formula  space group  functional  result
C17H14O3S  P-1  r2SCAN+rVV10  sulfur 3p occupation number per atom 1.5; occupied S 3p band center relative to the valence band maximum -7.69 eV
LiCu(SO4)(OH)  P21/m  r2SCAN+U  copper 3d occupation number per atom 9.2; occupied Cu 3d band center relative to the valence band maximum -3.20 eV; hydrogen 1s occupation number per atom 0.3; occupied H 1s band center relative to the valence band maximum -6.37 eV; sulfur 3p occupation number per atom 1.2; occupied S 3p band center relative to the valence band maximum -6.40 eV
monoclinic Sr2Ga2Sn3  No. 12  r²SCAN  tin 5p occupation number per atom 2.9; barycentre of the filled part of the Sn 5p band referenced to the Fermi energy -2.57 eV
monoclinic CaMg3Ga2  No. 12  r²SCAN  gallium 4s occupation number per atom 1.5; barycentre of the filled part of the Ga 4s band referenced to the Fermi energy -6.19 eV; gallium 4p occupation number per atom 3.5; barycentre of the filled part of the Ga 4p band referenced to the Fermi energy -1.89 eV
triclinic C13H16N2O2S  No. 2  r2SCAN+rVV10  carbon 2p occupation number per atom 2.7; occupied C 2p band center relative to the valence band maximum -5.00 eV; hydrogen 1s occupation number per atom 0.7; occupied H 1s band center relative to the valence band maximum -5.44 eV; oxygen 2p occupation number per atom 4.6; occupied O 2p band center relative to the valence band maximum -3.62 eV
tetragonal Nb8Au  No. 139  r²SCAN  niobium 4d occupation number per atom 4.2; barycentre of the filled part of the Nb 4d band referenced to the Fermi energy -1.82 eV; gold 5d occupation number per atom 9.4; barycentre of the filled part of the Au 5d band referenced to the Fermi energy -5.64 eV
orthorhombic Y3CmV4O16  No. 21  r²SCAN  vanadium 3d occupation number per atom 2.9; occupied V 3d band center relative to the valence band maximum -3.79 eV; oxygen 2p occupation number per atom 4.8; occupied O 2p band center relative to the valence band maximum -2.73 eV
RbSbF6  R-3  r²SCAN  rubidium 4p occupation number per atom 6.0; occupied Rb 4p band center relative to the valence band maximum -5.62 eV; antimony 5s occupation number per atom 0.6; occupied Sb 5s band center relative to the valence band maximum -6.45 eV; antimony 5p occupation number per atom 0.8; occupied Sb 5p band center relative to the valence band maximum -3.25 eV